DFT results

BiSbSe$_{3}$ (P$\bar{1}$, no. 2) by MACE-MPA-0 (machine-learned potential) => bulk modulus 17 GPa
Ta$_{5}$W$_{4}$Al (P4/mmm, no. 123) by r²SCAN => bulk modulus 233 GPa
Mg3STe2 (P3m1) by r²SCAN => bulk modulus 42 GPa
BaCdPCl (R3m, no. 160), lattice fixed to that of BaSrPCl by PET-MAD-S 1.6 (machine-learned potential) => bulk modulus 13 GPa
BaGeO$_{3}$ (barium germanate) (R$\bar{3}$m, no. 166), lattice fixed to that of BaSiO$_{3}$ by SevenNet-0 (machine-learned potential) => bulk modulus 178 GPa
Ca$_{6}$SO$_{2}$Br$_{6}$ (P$\bar{3}$1m, no. 162), lattice fixed to that of Ca$_{6}$SO$_{2}$Cl$_{6}$ by SevenNet-l3i5+D3(BJ) (machine-learned potential) => bulk modulus 59 GPa
CoCuIn (I4mm, no. 107) by HISS => bulk modulus 136 GPa
Zr$_{2}$Br$_{5}$Cl (Amm2, no. 38) by rVV10 => bulk modulus 14 GPa
In$_{2}$CF$_{2}$ (R$\bar{3}$m, no. 166) by SevenNet-l3i5+D3(BJ) (machine-learned potential) => bulk modulus 62 GPa
Mo$_{3}$IrN (Pm$\bar{3}$m, no. 221) by r²SCAN => bulk modulus 317 GPa
HfMoSiC$_{3}$ (P3m1, no. 156) by PET-OMat-S (machine-learned potential) => bulk modulus 178 GPa
MgCu$_{2}$HfTe$_{4}$ (I$\bar{4}$2m, no. 121) by PBEsol => bulk modulus 52 GPa
Ta10Si6C (P-31m) by PET-OMat-S (machine-learned potential) => bulk modulus 210 GPa
CsInBiH (P3m1, no. 156) by MACE-MPA-0 (machine-learned potential) => bulk modulus 22 GPa
NbRu$_{7}$ (Fm$\bar{3}$m, no. 225) by GFN1-xTB (tight binding) => bulk modulus 213 GPa
chalcopyrite magnesium germanium arsenide, pressure: 0.5 GPa by LDA => bulk modulus 62 GPa